Within r2SCAN+rVV10, Cu₂MnSiTe₄ in #121 is found to have a first-order pressure coefficient of the electronic gap of -25.2 meV/GPa, a calculated slope of E_g versus the natural logarithm of volume of 1.43 eV, a d ln μ/d ln V of the magnetic moment μ of 0.12 and a B of 56.5 GPa.